First-principles data

1. adsorbed Si(CH3)2(OC(CH3)(CHC(CH3)(O))) on ruthenium (0001): rev-vdW-DF2 Bader charge on the adsorbate (net) -0.46 e, work function change upon adsorption at one adsorbate per 1.59 nm² -0.79 eV, upper end of the adsorbate's harmonic vibrational spectrum 3051 cm^-1
2. Si2H6 adsorbed on Mo(110) already carrying 6.2 Br adatoms per square nanometre, surface cell area 1.12 nm²: rev-vdW-DF2 (remark: an adsorbed state may be short-lived; only a state on top of the layer, and a chemisorbed one may have been missed; it may split as it lands) Bader charge on the adsorbate (net) -0.02 e, work function change upon adsorption, ΔΦ 0.02 eV, upper end of the adsorbate's harmonic vibrational spectrum 2159 cm^-1